Computed values

| Crystal | Space group | Case | Method | Average volume per atom [Å^3/atom] |
|---|---|---|---|---|
| cadmium zinc sulfide (CdZnS2) | P-4m2 | P-4m2 order | PBE | 23 |
| lanthanum aluminum carbide (La3AlC) | Pm-3m | +3% biaxial strain in the (001) plane | PBE+D3(BJ) | 29 |